{"compound": "Zn3Si2S7", "space_group": "P1", "method": "r²SCAN", "magnetic moment per atom [μB/atom]": 0.00}
{"compound": "YCa2Ge2Si2", "space_group": "P-4m2", "method": "r²SCAN", "magnetic moment per atom [μB/atom]": 0.07}
{"compound": "NdLiS2", "space_group": "R-3m", "method": "r²SCAN", "remark": "4f moments left out", "magnetic moment per atom [μB/atom]": 0.00}
{"compound": "TiMgO2", "space_group": "P6_3/mmc", "method": "r2SCANh", "magnetic moment per atom [μB/atom]": 0.00}
{"compound": "SbCN3", "space_group": "R-3c", "method": "PBE0", "magnetic moment per atom [μB/atom]": 0.00}
{"compound": "GaMgTlO4", "space_group": "R3m", "method": "r²SCAN", "magnetic moment per atom [μB/atom]": 0.00}
{"compound": "Ga2CoSr2O7", "space_group": "P-42_1m", "method": "r²SCAN", "magnetic moment per atom [μB/atom]": 0.00}
{"compound": "Ir3VTa2", "space_group": "P6_3/mmc", "method": "r²SCAN", "magnetic moment per atom [μB/atom]": 0.00}
{"compound": "Cs3Ag3Bi2", "space_group": "R-3m", "method": "GGA-PBE", "magnetic moment per atom [μB/atom]": 0.00}
{"compound": "AlHg3AsTe3", "space_group": "R3m", "method": "r2SCAN+rVV10", "magnetic moment per atom [μB/atom]": 0.00}
{"compound": "PtFe3Y2", "space_group": "R-3m", "method": "GGA-PBE", "magnetic moment per atom [μB/atom]": 0.99}
{"compound": "U2Sr2Rb2O9", "space_group": "P-3m1", "method": "r2SCANh", "magnetic moment per atom [μB/atom]": 0.00}
{"compound": "sodium fluoride", "space_group": "I4_1md", "method": "r2SCAN+rVV10", "magnetic moment per atom [μB/atom]": 0.00}
{"compound": "FeTaSi", "space_group": "Pnma", "method": "GGA-PBE", "magnetic moment per atom [μB/atom]": 0.00}
{"compound": "Ir2Sr3O9", "space_group": "R-3m", "method": "r2SCAN+rVV10", "magnetic moment per atom [μB/atom]": 0.00}
{"compound": "Pt5RhY2", "space_group": "I4_122", "method": "GGA-PBE", "magnetic moment per atom [μB/atom]": 0.00}
{"compound": "GaLiP2S6", "space_group": "P312", "method": "r2SCAN+rVV10", "magnetic moment per atom [μB/atom]": 0.00}
{"compound": "NaEuO2", "space_group": "R-3m", "method": "r2SCAN+rVV10", "remark": "the magnetic order is undecided", "magnetic moment per atom [μB/atom]": 1.50}
{"compound": "InAgGeSe4", "space_group": "I-4", "method": "r2SCAN+rVV10", "magnetic moment per atom [μB/atom]": 0.00}
{"compound": "TiSrBaO4", "space_group": "C2/m", "method": "r²SCAN", "magnetic moment per atom [μB/atom]": 0.00}
{"compound": "Fe3YSr2O8", "space_group": "P4/mmm", "method": "r2SCAN+U", "magnetic moment per atom [μB/atom]": 0.00}
{"compound": "NiU2Si3", "space_group": "P6/mmm", "method": "r²SCAN", "magnetic moment per atom [μB/atom]": 0.00}
{"compound": "Li47N11Te7", "space_group": "P1", "method": "r²SCAN", "magnetic moment per atom [μB/atom]": 0.00}
{"compound": "Cs2NiTe2", "space_group": "Immm", "method": "r2SCAN+rVV10", "magnetic moment per atom [μB/atom]": 0.00}
{"compound": "VLu5K6O12", "space_group": "P-3m1", "method": "r2SCAN+U", "remark": "the magnetic order is undecided", "magnetic moment per atom [μB/atom]": 0.08}
{"compound": "Tl7Cs2I9", "space_group": "Fmmm", "method": "GGA-PBE", "magnetic moment per atom [μB/atom]": 0.00}
{"compound": "Ti2MgCN2", "space_group": "P-3m1", "method": "r2SCAN+rVV10", "magnetic moment per atom [μB/atom]": 0.00}
{"compound": "AgF5", "space_group": "P2_1/c", "method": "GGA-PBE", "magnetic moment per atom [μB/atom]": 0.00}
{"compound": "Al10Ir3Os3Re4", "space_group": "P4mm", "method": "r²SCAN", "magnetic moment per atom [μB/atom]": 0.00}
{"compound": "AlOs2", "space_group": "I4/mmm", "method": "r²SCAN", "magnetic moment per atom [μB/atom]": 0.00}
{"compound": "CoFeTi2Sb2", "space_group": "I-42d", "method": "GGA-PBE", "magnetic moment per atom [μB/atom]": 0.16}
{"compound": "FeNdRa2O5", "space_group": "P2_1/c", "method": "r2SCAN+U", "remark": "4f moments left out", "magnetic moment per atom [μB/atom]": 0.00}